Computed values

rev-vdW-DF2 gives Cu(cyclo[CH2CH2CHCHCH2CHCHCH])(hfac) adsorbed on Cu(111) (hfac: hexafluoroacetylacetonate) (remark: some starts fell apart, so it may be short-lived) a shortest bond from adsorbate Cu to surface Cu of 2.43 Å, a shortest bond from adsorbate C to surface Cu of 2.15 Å, a longest C-C bond length within the adsorbate of 1.55 Å, a Cu-C bond length within the adsorbate of 2.15 Å, a longest Cu-O bond length within the adsorbate of 2.13 Å and a O-C bond length within the adsorbate of 1.26 Å.
rev-vdW-DF2 predicts that Cu(hfac)2 adsorbed on Al-terminated θ-CuAl2(001) precovered with 0.5 hfac per nm² (1.83 nm² cell, hfac: hexafluoroacetylacetonate) (remark: an adsorbed state may be short-lived; it may split as it lands) has a shortest bond from adsorbate Cu to surface Cu of 2.41 Å, a shortest bond from adsorbate Cu to surface Al of 2.53 Å, a shortest bond from adsorbate O to surface Al of 1.77 Å, a shortest bond from adsorbate C to surface Al of 2.10 Å, a shortest bond from adsorbate F to surface Al of 2.22 Å and a longest Cu-O bond length within the adsorbate of 2.22 Å.